Computed values

DFT (r2SCAN) run on Ni3Ge [#194], on the lattice of Ni3Sn finished: density of states within about 0.2 eV of the Fermi level = 0.825 states/eV per atom
r2SCAN+rVV10 run on Mn4S3Se [Cm] (remark: not the ground state) finished: volume = 23 Å³ per atom
r2SCAN+D3(BJ)-ATM run on LaAlIn2O6 [#148] (remark: without LO-TO splitting) finished: highest zone-center phonon = 614 cm⁻¹
SCAN run on SnSi3 [#160], on the lattice of GeSi3 finished: density of states within about 0.2 eV of the Fermi level = 0.084 states/eV per atom
DFT (PBEsol) run on Nb3Mo2Co [#123] finished: volume = 16 Å³ per atom
DFT (r2SCAN) run on YIr4In [#216] finished: formation energy = -0.4 eV per atom
DFT (r2SCAN) run on GaAl2P2Sb [#44], on the lattice of GaAl2P2As finished: calculated band gap = 1.1 eV
DFT (PBEsol) run on Rb3NaAuICl2 [#6] finished: elastic Debye temperature = 131.7 K
DFT (PBEsol) run on K6O2S [#162], at 1.5 GPa finished: calculated smallest direct gap = 1.000 eV
PET-OMat-S (machine-learned potential) run on CuCo5 [#189] finished: volume = 11 Å³ per atom
DFT (r2SCAN) run on tetragonal Fe2B [I4/mcm] finished: formation energy = -0.2 eV per atom; vs measured: formation enthalpy = -71.13 kJ/mol (298 K)
HSE06+D3(BJ) run on vanadium(III) oxybromide (VOBr) [#59] finished: magnetic moment = 0.7 μB per atom
DFT (PBEsol) run on BaPdO3 [#186], +2.4% uniaxial strain along [11-20], other dimensions held finished: lowest optical phonon at the zone centre (negative if imaginary) = 57.20 cm⁻¹, mean electronic relative permittivity = 5.604, long-wavelength refractive index (mean over directions) = 2.367
DFT (r2SCAN) run on Sr5MgO6 [C2/m], +1% biaxial strain in the (100) plane finished: longest distance from Sr to its first shell of neighbours = 2.705 Å, strain normal to the (100) plane = -0.659 %
PBEsol+SOC run on NbAg2Cu [#123] finished: largest spin moment on one atom = 0.000 μB
GW (G₀W₀@r2SCAN) run on MgGa2SiN4 [#121], +3% biaxial strain in the (001) plane finished: calculated band gap = 4.2 eV